Simulation summary

We ran ωB97M-V//ωB97X-D3(BJ) on gaseous InCl3(OH2) (name: aquatrichloroindium) and found that its weight of In-centered 5s orbitals in the fragmented anion's excess-electron orbital is 41 %, its weight of Cl-centered 3p orbitals in the fragmented anion's excess-electron orbital is 32 %, its weight of In-centered 5p orbitals in the fragmented anion's excess-electron orbital is 20 %, its fraction of the fragmented anion's excess-electron orbital lying outside the occupied free-atom shells is 6 % and its root-mean-square radius of the orbital occupied by the excess electron in the dissociated anion is 2.1 Å.